Calculated properties

Calculations on MoRu5Si4 in P4/mmm with DFT-PBEsol yield a C44 of 91.21 GPa, a VRH Poisson's ratio of 0.312, a longitudinal acoustic velocity (polycrystalline average) of 6.920 km/s, a v_t (polycrystal) of 3.617 km/s and an elastic Debye temperature θ_D of 516.4 K.